Computed values

We ran PET-OMat-S+D3(BJ) (machine-learned potential) on CsCl-type KH (Pm-3m, #221) (ε_biax = +2.4% in the (001) plane, all other strains zero) and found that its energy difference ΔE with respect to the unstrained lattice is 3.699 meV atom⁻¹ and its average in-plane stress (tensile positive) is 1.264 GPa.